First-principles data

Calculations on one Xe atom in fluorosilicate glass (SiOF) with 7% F (modelled as Si36F8O68) with transition-state theory on r2SCAN+rVV10 (remark: not checked against measurements; the glass is a bond-switching model; uncertain by an order of magnitude or more; a real film may be far more permeable) yield a median log10 gas permeability over 5 cells (mol·m⁻¹·s⁻¹·Pa⁻¹, dilute limit, 25 °C) of -38.7, a median log10 gas permeability over 5 cells (mol·m⁻¹·s⁻¹·Pa⁻¹, dilute limit, 200 °C) of -29.7, a median log10 gas permeability over 5 cells (mol·m⁻¹·s⁻¹·Pa⁻¹, dilute limit, 400 °C) of -25.2 and a median log10 gas permeability over 5 cells (mol·m⁻¹·s⁻¹·Pa⁻¹, dilute limit, 900 °C) of -20.5. With r2SCAN meta-GGA, we obtain for an O atom (bonded to 3 In; 2.87 Å from the defect) at an O vacancy (charge 0; the missing O was bonded to 3 In and 1 Ga; nearest metals Ga at 1.4 Å, In at 1.8 Å, In at 2.3 Å, In at 2.9 Å and Ga at 3.7 Å) in amorphous phase of In-Ga-Zn-O with 3:2:1 cation stoichiometry (remark: such values missed their lab check; a learned potential made the glass; the structure isn't a minimum in HSE06) a C_Q(¹⁷O) of 5.74 MHz and an EFG asymmetry parameter η of 0.35.